Computed values

Within HSE06 hybrid DFT, a (10-10) slab of SnAgLu [#186] (8.0-Å-thick slab) is found to have a work function of 4.42 eV.
Bi2MnMgS4Br2 [#12] was studied in PET-OMat-S (machine-learned potential) (remark: not the ground state), where its formation energy equals -0.79 eV per atom.